First-principles data

- amorphous As23In7S70: r2SCAN with HSE06's shift (remark: a learned potential made the glass; this method failed a lab check: Tauc gap, between like materials) calculated Tauc gap 2.12 eV
- Ge0.11Si0.05Te0.63Se0.21 glass: r2SCAN with HSE06's shift (remark: a learned potential made the glass; this method failed a lab check: Tauc gap, between like materials) calculated Tauc gap 0.738 eV
- SiBaAlBOxNy glass (Si:Ba:Al:B = 84:6:5:5, O:N = 20:80): r2SCAN+rVV10 (remark: a learned potential made the glass) density 3.144 g/cm³, Young's modulus 186 GPa, mean coordination of the cations 4.23, mean bond length 1.880 Å, formation energy -1.43 eV/atom
- Ge0.33Sb0.07Se0.6 glass: HSE06 hybrid DFT (remark: a learned potential made the glass) calculated gap without tail states 2.06 eV
- Hf0.45Ti0.24Zr0.23Al0.08O1.96 glass: r2SCAN meta-GGA (remark: a learned potential made the glass) static dielectric constant 20.8
- Si–B–N glass (62 at.% Si, 8 at.% B and 30 at.% N, ρ = 2.474 g/cm³): r2SCAN with HSE06's shift (remark: a learned potential made the glass; this method failed a lab check: refractive index) refractive index at 633 nm 3.598
- In0.64Zn0.24Ga0.12O1.38 glass: r2SCAN+rVV10 (remark: a learned potential made the glass) density 6.527 g/cm³, Young's modulus 107 GPa, mean coordination of the cations 5.17, mean bond length 2.097 Å, formation energy -1.76 eV/atom
- amorphous As35Ge9Se56: r2SCAN with HSE06's shift (remark: a learned potential made the glass; this method failed a lab check: Tauc gap, between like materials) calculated Tauc gap 1.57 eV
- Sn0.49In0.31Al0.2O1.75 glass: r2SCAN meta-GGA (remark: a learned potential made the glass) static dielectric constant 13.5
- Ge0.11Te0.05Se0.84 glass: r2SCAN with HSE06's shift (remark: a learned potential made the glass; this method failed a lab check: Tauc gap, between like materials) calculated Tauc gap 1.55 eV
- amorphous Sn55In39W6 oxide: r2SCAN+rVV10 (remark: a learned potential made the glass) density 6.626 g/cm³, Young's modulus 111 GPa, mean coordination of the cations 5.73, mean bond length 2.092 Å, formation energy -1.79 eV/atom
- B0.54Si0.46O1.73 glass: r2SCAN+rVV10 (remark: a learned potential made the glass) density 1.969 g/cm³, Young's modulus 33.3 GPa, mean coordination of the cations 3.45, mean bond length 1.501 Å, formation energy -2.74 eV/atom